MACE-MPA-0 (machine-learned potential) run on CoNiTe4 in P-3m1, no. 164 finished: volume per atom = 23.4 A^3/atom
DFT (PBE) run on TaC (10-10) in P6_3mc, no. 186, 14.7 Å thick finished: electron work function = 4.73 eV; vs measured: TaC (Fm-3m): work function 3.8 eV
DFT (PBE) run on wurtzite BN finished: unit cell dimension a = 2.554 Å, length of lattice vector c = 4.224 Å, mass density = 3.453 g/cm3, mean distance to the closest neighbouring atom = 1.567 Å, min. internuclear distance = 1.567 Å; vs measured: a = 2.55, c = 4.215 Å (wurtzite (B4), X-ray powder diffraction), density 3.48 g/cm³ (wurtzite, 300 K)
DFT (PBE) run on LiMg6GaO8 in P4/mmm, no. 123, Au replacing Mg (Au_Mg) (site 2 of 3), 1 out of 12 finished: total spin moment per cell = 1 Bohr magnetons, maximum site-projected spin moment = 0.482 Bohr magnetons
PET-OMat-S (machine-learned potential) run on CoCuSi2 in Pmn2_1, no. 31 (remark: doubtful: it relaxed to a cell whose proportions differ from the given one's by over 8%) finished: volume per atom = 12.5 A^3/atom
EAM (force field) run on Cu in Fm-3m finished: VRH shear modulus G = 47.95 GPa, E_VRH = 128.9 GPa, elastic tensor component C11 = 170.0 GPa, elastic tensor component C12 = 121.8 GPa, elastic tensor component C44 = 75.78 GPa, Poisson's ratio from the Hill-averaged bulk and shear moduli = 0.344; vs measured: shear modulus 48.3 GPa (293 K, isotropic aggregate), Young's modulus 120 GPa (hard drawn), C11 170 GPa (fcc), C12 121.4 GPa (A1, single crystal, 298 K, adiabatic), C44 75.4 GPa (cubic, single crystal, 298 K), Poisson's ratio 0.34 (fcc, 293 K)
PBE+D4 run on CuSi2P3 (11-20) in P3m1, no. 156, 7.5 Å thick finished: electron work function = 4.99 eV
DFT (PBE) run on CoWP in Pnma, (001) surface, 13.5 Å film finished: density of states within about 0.2 eV of the Fermi energy = 0.676 states/eV per atom
r2SCAN meta-GGA run on Mg2Zn3S5 in Cm, As substituting for S (site 1 of 5), 1 in 15 finished: calculated widest band gap in the vicinity of the Fermi level = 1.448 eV, calculated energy separation between the highest filled and lowest empty states = 0.470 eV
DFT (PBEsol) run on Ga3PSb2 (010) in Imm2, no. 44, 19.0 Å thick (remark: doubtful: it includes the strain energy of another functional's geometry) finished: surface formation energy = 0.56 J/m^2
PBE+D3(BJ) run on 3R-WS2, atomically thin sheet, 2 monolayers finished: m_e* = 0.68 m0
optB88-vdW run on D022 VAl3 in I4/mmm finished: density of states within about 0.4 eV of the Fermi energy = 0.256 states/eV per atom
optB88-vdW run on ordered Sn0.6Si0.2Ge0.2 in Pm, no. 6 (remark: doubtful: it includes the strain energy of another functional's geometry) finished: mixing energy relative to Sn3Ge2 and Sn3Si2 in the Cm structure = 1.951 meV/atom
HSE06@PBE run on HAlO2 in Pa-3, no. 205 finished: calculated lowest direct bandgap = 7.287 eV
MACE-MPA-0 (machine-learned potential) run on corundum-type Lu2S3 (0001), 6.0 Å thick finished: surface formation energy = 0.94 J/m^2
DFT (PBE) run on Ni3Ga4 (110) in C2/m, no. 12, 10.9 Å thick finished: density of states within about 0.2 eV of the Fermi energy = 0.514 states/eV per atom
DFT (PBEsol) run on Co2PdNi in Pmmm, (110) surface, 4.2 Å film finished: mean distance to the closest neighbouring atom = 2.399 Å, slab thickness between the outermost nuclei = 2.252 Å, min. internuclear distance = 2.347 Å
DFT (PBE) run on ordered Mg0.375Zn0.625O in Amm2, no. 38 finished: calculated widest band gap in the vicinity of the Fermi level = 1.713 eV, calculated energy separation between the highest filled and lowest empty states = 1.713 eV
HSE06 hybrid DFT run on In3As2Sb in P3m1, (11-20) surface, 8.8 Å film finished: calculated VBM–CBM gap = 1.40 eV
Stillinger-Weber (force field) run on ordered CdS0.75Se0.25 (11-20) in P3m1, no. 156, 10.6 Å thick finished: surface formation energy = 0.87 J/m^2
DFT (PBEsol) run on W2MoTe3SSe2, atomically thin sheet finished: harmonic mean of the directional hole effective masses = 0.551 m0, mixing enthalpy ΔH_mix with respect to W2MoS4Se2 and W2MoTe4Se2 in the same 2D structure = 16.00 meV/atom
SCAN run on WMo3SeSTe6 in Pm, no. 6 (remark: doubtful) finished: m_e* = 0.51 m0
DFT (PBEsol) run on CaNiH3 in R-3m, no. 166, Ti replacing Ca (Ti_Ca), 1 out of 7 finished: substitutional energy = 1.89 eV
DFT (PBEsol) run on Co (111) in Fd-3m, no. 227, 5.6 Å thick finished: electron work function = 5.13 eV; vs measured: Co (P63/mmc): work function 5 eV (approximate mid-value of reported values)